{"compound": "La2CdO4", "space_group": "C2/m", "method": "HSE06", "magnetic moment [μB/atom]": 0.00}
{"compound": "double perovskite Ca2FeWO6", "space_group": "P21/c", "method": "r2SCANh", "maximum magnetic moment on an individual atom [μB]": 3.44, "magnetization [T]": 0.00, "energy of the lowest non-ferromagnetic order relative to the ferromagnetic state [meV per magnetic atom]": -8}